DFT results

Q: What does RPBE on r²SCAN geometries give for Pd incorporated on the Hf sublattice (Pd_Hf) in HfN [Fm3̄m] (Δμ_i ≤ 0 and vacancy E_f ≥ 0 as the only bounds on the rich limits, no limits from other compounds) (remark: not checked against measurements)?
A: The Pd impurity formation energy in the Hf-rich limit, referenced to bulk Pd is 3.02 eV and the Pd impurity formation energy in the N-rich limit, referenced to bulk Pd is 2.25 eV.

Q: What does LAK on r²SCAN+rVV10 geometries give for 2H-MoTe₂:Sb (P63/mmc, 6.25% Te-site substitution, [Sb] = 1.6×10²¹ cm⁻³) (layered bulk, periodic dopants (q = 0), undoped r2SCAN+rVV10 cell, w/o SOC) (remark: not checked against measurements; its carriers are neither clearly free nor bound)?
A: The v/v_0 of the valence band, unfolded, at the energy one hole per dopant would reach is 0.82, the unfolded VB spectral weight retention at the one-hole-per-dopant level is 55 %, the Sb share of the valence band at the Fermi level for one hole per dopant is 8.2 % and the undoped-host share of the valence band on the replaced atom at the Fermi level for one hole per dopant is 1.2 %.

Task: estimate the ωB97M-V/C-PCM//B3LYP-D4 result for aqueous Si-H hydrolysis of the SiGe model cluster SiH(GeH₃)(OH)-H by H2O (+3 explicit H2O, pure H2O, associative) (remark: this method missed its lab check).
Answer: G_rel of the reactant complex (RC) at 25 °C, with the infinitely separated reactants set to zero 18.8 kJ/mol, Gibbs free energy of the first transition state (Si-O bond formation and 2 H transfers) relative to the separated reactants at 25 °C 92.8 kJ/mol, ΔG of the adduct intermediate with respect to the separate reactants at 25 °C 88.3 kJ/mol, ΔG(TS2, Si–H cleavage + H transfer) vs. separated reactants at 25 °C 108.2 kJ/mol and ΔG(separated reactants → product complex) at 25 °C -68.5 kJ/mol

Q: What does hybrid DFT (HSE06) give for the Y-Y pair (Y_Al–Y_Al) in corundum (Al₂O₃) (minimum-energy configuration at every charge state) (remark: the supercell may bias an open shell's anisotropy; not checked against measurements)?
A: The ΔE^f (q = -1, E_F = E_v, hydrostatic, ΔV/V_0 = -1.5%) is 704 meV, the ΔE^f (q = -1, E_F = E_v, hydrostatic, ΔV/V_0 = +1.5%) is -690 meV, the change in defect formation energy at -2% biaxial strain in the (001) plane for charge state -1, with the Fermi level at the VBM is 1730 meV, the ΔE_form (-1% strain, uniaxial stress ∥ [100], q = -1, E_F at VBM, most stable orientation) is 235 meV and the ΔE_form (+1% strain, uniaxial stress ∥ [100], q = -1, E_F at VBM, most stable orientation) is -395 meV.

Task: estimate the RPBE result for Pt/Ru(0001) (single adatom, 1.5% biaxial compression) (remark: not checked against measurements).
Answer: minimum activation energy for surface diffusion by hopping 0.205 eV

Task: estimate the HSE06 (relaxed in HSE06) result for the Cl-for-O substitution in amorphous In-Zn oxide with 2 In to every 1 Zn (on a fourfold-coordinated O site with In neighbors at 2.07, 2.15, 2.23 and 2.52 Å in the defect-free host) (remark: a learned potential made the glass; not checked against measurements; one site in one model; includes a lasting rearrangement of the glass).
Answer: Fermi level, counted upwards from the conduction band minimum, at which the ion takes two electrons and parts into a neutral O vacancy and a distant ion (charge +1) 0.64 eV

Task: estimate the r²SCAN-D4/SMD//B3LYP-D4 with 12 explicit outer waters result for the addition of one C₂H₃O₂⁻ ligand to [Ce(C₂H₃O₂)₂(H₂O)₆]⁺ in water to form neutral [Ce(C₂H₃O₂)₃(H₂O)₄] with loss of 2 H₂O (ligand, in any protonation state: acetate) (remark: the same calculation in ωB97M-V/SMD missed its lab check; the method's mean absolute error on like measurements is 2.9 log units; Ce's f orbital was held fixed, which can move it by several kJ/mol).
Answer: common logarithm of the equilibrium binding constant at 25 °C 1.0

Task: estimate the hybrid DFT (HSE06) result for the Li-Ge pair (Li_Ga–Ge_Ga) in wurtzite GaN [P6₃mc] (charge 0, spin 1/2, about Cs symmetry, nucleus: Ge with 4 N at 1.83 to 1.89 Å, part of the defect, 5.12 Å from the atom with the most spin) (remark: the isotropic part lacks core polarization).
Answer: isotropic ⁷³Ge hyperfine constant 0.02 MHz and anisotropic ⁷³Ge hyperfine coupling constant b (A∥ = a + 2b) -0.07 MHz

Task: estimate the DFT (r2SCAN) result for substitutional Si on the P site at the Ga-core 90° Shockley partial in GaP [F4̄3m] (Burgers vector 1/6⟨112⟩, line along ⟨110⟩, glide plane (111), core structure: glide set, with the double-period reconstruction, one defect per 15.4 Å of line) (remark: this method missed its lab check in Si; only the best place tried, as it's hardly bound or is repelled; includes the potential of a charged line, which depends on the cell).
Answer: segregation energy from the bulk (charge state -1) to the dislocation core (charge state +1), Fermi level at mid-gap, sign chosen so that positive means attraction 0.02 eV

Task: estimate the rev-vdW-DF2//r²SCAN+rVV10 result for the reaction Ge2H5* → GeH2* + GeH3* (decomposition of an adsorbed fragment; the group's GeH3 moves to a surface Si atom that is bonded to its site, and its Ge atom bonds to a surface Si atom that is bonded to its site) at neighbouring atoms of two dimers in one row (Si-Ge2H5 and Si-H) on otherwise clean silicon (001)-(2×1) surface (A = 2.36 nm² per surface cell) (remark: r2SCAN+rVV10 missed its lab check on barriers; a state with two lone dangling bonds may have a lower, spin-polarized form; other bonds change too; the reference surface relaxed to a lower form).
Answer: activation energy 0.54 eV

Task: estimate the r²SCAN+rVV10 result for the band of the Hf-O stretch of OH bonded to Hf (mixed with the bend of OH bonded to Hf; the lower in wavenumber of 2 such; one mode per cell) at the reacting site before the step Hf-O-H* + SiMe3(NMe2) → Hf-O-SiMe3* + HNMe2 (earlier: HfCl4 binds at O-H and loses Cl as HCl, then H2O replaces the grafted group's Cl with OH, releasing HCl (three times)) on SiO₂(101) (α-cristobalite, 4.9 single silanols/nm²) (in-plane cell area of 1.6 nm²).
Answer: average bond length for the stretching mode 1.988 Å and axial component of the bond's Cartesian interatomic force constant 17.1 eV/Å²

Q: What does optB86b-vdW on r²SCAN geometries give for a substitutional Rh impurity (Rh_W) in W [Pm3̄n] (most favorable crystallographically distinct site) (remark: not checked against measurements)?
A: The Rh defect formation energy (reference: elemental bulk Rh) is -0.11 eV.

Task: estimate the hybrid DFT (HSE06) result for Fe on Al's site in zinc-blende AlAs [F-43m] (in its lowest form at each charge) (remark: not checked against measurements).
Answer: principal value of the isotropic elastic dipole tensor, P, for q = 0 (positive = expansive) 0.0 eV

Q: What does DFT (LDA) give for Ca/W co-doped tetragonal HfO₂ (P42/nmc) with 6.25% Ca and 6.25% W on the cation sites (fully relaxed, single Hf₂₈Ca₂W₂O₆₄ SQS) (remark: not checked against measurements; the tetragonal cell is distorted, and is tetragonal only on average)?
A: The direction-averaged optical permittivity is 5.25.

Task: estimate the DFT (r2SCAN) result for a self-supporting film (orientation (101), thickness 0.39 nm) of Ta₂Si [I4/mcm] (6 atomic layers, Ta termination top and bottom, bulk-truncated d_12(Ta–Si) = 0.34 Å, 300 K, I ∥ [11̄1̄], site-projected within atomic spheres).
Answer: relative contribution of atomic layer 1 from the top (tantalum) to the ballistic conductance 24.3 %, relative contribution of atomic layer 2 from the top (silicon) to the ballistic conductance 4.2 % and relative contribution of atomic layer 3 from the top (tantalum) to the ballistic conductance 21.6 %

Task: estimate the hybrid DFT (HSE06) result for Al on Hf's site next to F on O's site in HfO2 [Pca21] (charge -1, spin 1/2, on the O site with 3 Hf at a mean 2.10 Å, about C1 symmetry, nucleus: Hf with 7 O at 2.05 to 2.28 Å, 3.24 Å from the atom with the most spin) (remark: hardly checked against measurements for such a metal; this charge is never the stable one; the electron may be partly the host's own; the orbital term is left out, and may be large; the isotropic part lacks core polarization).
Answer: isotropic hyperfine coupling constant of ¹⁷⁷Hf -1.08 MHz and axial part (A∥ − A_iso)/2 of the ¹⁷⁷Hf hyperfine tensor 7.94 MHz